crystal & symmetry & theory & E_mix (ref. CuInSe2 and CuInS2, both I-42d) [meV per atom] \\
\hline
monoclinic Cu2In2Se3S & C2 & r2SCAN+D3(BJ) & 1.630 \\